monoclinic La₃GaAl₄O₁₂ (Cm) / HSE06 / enthalpy of formation: -3.11 eV atom⁻¹
trigonal IrSF (P3m1), 2D sheet, 1L / r²SCAN+D3(BJ) / enthalpy of formation: -0.92 eV atom⁻¹
PtPdV6SiGe3 (Pm) / PBEsol / enthalpy of formation: -0.36 eV atom⁻¹
orthorhombic Mg₃WN₃ (Cmcm) / vdW-DF-cx (remark: doubtful: it includes the strain energy of another functional's geometry) / enthalpy of formation: -0.90 eV atom⁻¹
monoclinic ordered CsUHf₀.₅Ti₀.₅Te₅ (P2/m) / HSE06 (remark: doubtful: it includes the strain energy of another functional's geometry) / enthalpy of formation: -1.07 eV atom⁻¹
Ba3SrCu4O6 (P1) / MACE-MPA-0+D3(BJ) (machine-learned potential) / enthalpy of formation: -1.76 eV atom⁻¹
rhombohedral CsLaTe₂ (R3̄m) / PBEsol / enthalpy of formation: -1.47 eV atom⁻¹
cubic zirconium diselenide (Fd3̄m) / PBEsol / enthalpy of formation: -1.34 eV atom⁻¹